DFT results

With r2SCAN, we obtain for Pb3Ge5 [Pm] a density of states within about 0.4 eV of the Fermi level of 0.159 states/eV per atom.
With PBE+D3(BJ), we obtain for La5Sb3 [P63/mcm] (on the lattice of La5Pb3) a density of states within about 0.4 eV of the Fermi level of 0.973 states/eV per atom.
With PBEsol, we obtain for NbSiC2 [P3m1] (-0.75% [1-100] uniaxial strain) a density of states within about 0.4 eV of the Fermi level of 0.412 states/eV per atom, an energy relative to the unstrained cell of 0.657 meV/atom and a uniaxial stress, positive in tension of -2.150 GPa.
With PBEsol, we obtain for KEuPd5Zn5 [Cmm2] (remark: doubtful) a density of states within about 0.4 eV of the Fermi level of 0.752 states/eV per atom and a spin polarisation near the Fermi level of 48.77 %.
Calculations on CaHfAl5Sb5 [Cm] (-0.5% biaxial strain in the (010) plane) with PBEsol yield a density of states within about 0.4 eV of the Fermi level of 0.428 states/eV per atom, an energy relative to the unstrained cell of 0.347 meV/atom and a mean in-plane stress, positive in tension of -0.385 GPa.
With PBE, we obtain for Li6SiWS8 [P-42m] a density of states within about 0.4 eV of the Fermi level of 0.462 states/eV per atom, a shear modulus (Hill average) of 4.51 GPa, a Young's modulus (Hill average) of 11.75 GPa, an elastic constant C11 of 28.18 GPa, an elastic constant C12 of 2.96 GPa and an elastic constant C13 of 1.96 GPa.
Calculations on Ag4Cu5Sn2Sb [Cm] (biaxially strained by -1.5% in the (001) plane) with PBEsol yield a density of states within about 0.4 eV of the Fermi level of 0.289 states/eV per atom, an energy relative to the unstrained cell of 3.080 meV/atom and a mean in-plane stress, positive in tension of -1.732 GPa.
With SCAN, we obtain for NbO2 (niobium(IV) oxide) [Pa-3] a density of states within about 0.4 eV of the Fermi level of 0.793 states/eV per atom.
Calculations on W3Mo5N8 [P-6m2] (at 4 GPa) with r2SCAN+rVV10 yield a density of states within about 0.4 eV of the Fermi level of 0.358 states/eV per atom.
With r2SCAN, we obtain for Rb2Ag8Te3Se3 [Pmm2] a density of states within about 0.4 eV of the Fermi level of 0.352 states/eV per atom.
With PBEsol, we obtain for Mn4O5 [Cmcm] (remark: not the ground state) a density of states within about 0.4 eV of the Fermi level of 0.438 states/eV per atom, a spin polarisation near the Fermi level of 60.41 % and a largest spin moment on one atom of 4.479 μB.
With PBEsol, we obtain for Nb4C3Si MAX phase a density of states within about 0.4 eV of the Fermi level of 0.436 states/eV per atom.
Calculations on WMoAl10 [P312] (-0.75% uniaxial strain along [1-100]) with LDA yield a density of states within about 0.4 eV of the Fermi level of 0.180 states/eV per atom, an energy relative to the unstrained cell of 0.651 meV/atom and a uniaxial stress, positive in tension of -1.856 GPa.
Calculations on PbSiCSn [P3m1] (at 4 gigapascals) with r2SCAN yield a density of states within about 0.4 eV of the Fermi level of 0.322 states/eV per atom.
With PBE+D3(BJ), we obtain for ordered Sn0.25Si1.25Ge0.5C [P3m1] (+3% biaxial strain in (10-10), no Poisson relaxation) a density of states within about 0.4 eV of the Fermi level of 0.183 states/eV per atom.
With LDA, we obtain for SnSb (tin antimonide) [P6_3/mmc] a density of states within about 0.4 eV of the Fermi level of 0.474 states/eV per atom.
Calculations on Nb4RuAlC2 [P-3m1] (applied [0001]–[11-20] shear of +4.5%) with PBEsol yield a density of states within about 0.4 eV of the Fermi level of 0.484 states/eV per atom.
With r2SCAN+rVV10, we obtain for ordered W0.75Mo0.25Ge0.25Si1.75 [Cm] (+2.4% biaxial strain in (001), no Poisson relaxation) a density of states within about 0.4 eV of the Fermi level of 0.128 states/eV per atom.
With PBE+D3(BJ), we obtain for Ta2Mo2S5Se3 [Pm] (+0.5% biaxial strain in the (001) plane) (remark: doubtful) a density of states within about 0.4 eV of the Fermi level of 0.455 states/eV per atom.
Calculations on Sr3FeN3 [P6_3/m] with PBEsol (remark: not the ground state) yield a density of states within about 0.4 eV of the Fermi level of 0.332 states/eV per atom, a spin polarisation near the Fermi level of 6.17 % and a largest spin moment on one atom of 1.460 μB.
Calculations on ordered HfMoS1.5Te2.5 [Pm] with PBE+D3(BJ) yield a density of states within about 0.4 eV of the Fermi level of 0.431 states/eV per atom.
With LDA, we obtain for TaSn4S10 [P-3m1] (+1.6% [1-100] uniaxial strain) a density of states within about 0.4 eV of the Fermi level of 0.178 states/eV per atom.
With LDA, we obtain for Al5BN3P3 [Cm] (at 3 gigapascals) a density of states within about 0.4 eV of the Fermi level of 0.068 states/eV per atom.
Calculations on Zr4GeSb7 [Pm] (+0.8% biaxial strain in the (001) plane) with LDA yield a density of states within about 0.4 eV of the Fermi level of 0.316 states/eV per atom.